Computed values

Within r2SCAN+D3(BJ), Zr4NiPd3Bi4 (space group Fmm2) is found to have a density of 9.312 g/cm³, a mean distance to the nearest neighbour of 2.706 Å, a lattice constant a of 6.519 Å, a lattice constant b of 8.440 Å, a lattice constant c of 20.47 Å and a mean distance from Ni to its 9 nearest neighbours of 2.740 Å. Mn₂SnPb₃ (space group Fmm2, No. 42) was studied in r2SCAN (remark: doubtful: it includes the strain energy of another functional's geometry), where its formation energy equals 0.13 eV/atom. Within PET-OMat-S (machine-learned potential), a substitutional Al impurity at the Ni site (Al_Ni) in MgNi₂P₂ (space group I4/mmm, No. 139) (substituted fraction x = 1/10) is found to have a substitution energy of 1.41 eV. The (11-20) surface of YCo2Zn (space group R3m) (4.0 Å film) was studied in HSE06 (remark: doubtful: it includes the strain energy of another functional's geometry), where its surface energy equals 1.49 J/m2.